DFT results

Crystal  System  Functional  Remark  Result
clean cobalt (0001) surface  ordered monolayer of the carboxylic acid C12H24O2 (R-COOH → RCOO* + ½ H2, R = undecyl), molecular coverage 5.44 nm⁻², 2 per periodic cell  BEEF-vdW on rev-vdW-DF2 geometries  not checked against measurements; uncertain by about 0.2 μB  adsorption-induced change in the spin magnetic moment of the ferromagnetic slab 0.0 μB per molecule
gaseous SiF2Br  name: bromodifluorosilyl radical  binary-encounter-Bethe (BEB) theory on Hartree-Fock orbitals with an ωB97M-V threshold  not checked against measurements  σ_ion (total, electron impact, 70 eV) 7.73 Å²; σ_ion (total, electron impact, 100 eV) 7.70 Å²; σ_ion (total, electron impact, 200 eV) 6.35 Å²; σ_ion (total, electron impact, 500 eV) 3.87 Å²; σ_ion (total, electron impact, 1000 eV) 2.39 Å²
amorphous In-Zn-O with In:Zn = 1:3  Zn atom (bonded to 4 O; 3.97 Å from the defect) at interstitial H (charge -1; as H on metal; nearest metals Zn at 1.7 Å, Zn at 1.7 Å, Zn at 2.9 Å, In at 2.9 Å and Zn at 3.1 Å)  LAK on r²SCAN geometries  such values missed their lab check; a learned potential made the glass; usually not the lowest form at this charge  ⁶⁷Zn quadrupole coupling constant (C_Q) 32.0 MHz
isolated neutral He–Na atom pair  lowest state identified, atoms colliding head-on, vs. initial relative kinetic energy  scalar-relativistic LDA  not checked against measurements  minimum approach distance at an energy of 1 eV 1.541 Å; minimum approach distance at an energy of 3 eV 1.271 Å; minimum approach distance at an energy of 10 eV 0.997 Å; minimum approach distance at an energy of 30 eV 0.746 Å; minimum approach distance at an energy of 100 eV 0.4507 Å; minimum approach distance at an energy of 300 eV 0.2721 Å